Calculated properties

α-cristobalite SiO2(101) with 4.9 Si-H per nm², reaction MoOCl4 → MoOCl4* (with its Mo=O added across a bond of the surface's Si, which opens), 1.63 nm² cell by r2SCAN+rVV10 => bond distance of the new Mo-O bond in the final state 1.88 Å, bond distance of the new O-Si bond in the final state 1.65 Å